Computed values

compound; space group; system; functional; remark; volume [Å³/atom]
Sr2Mo0.5Ru0.5O4; Immm; random alloy; r²SCAN+U; One of its two starts of the spins gave no result, and may have been far lower, so its energies are only upper limits; 14.0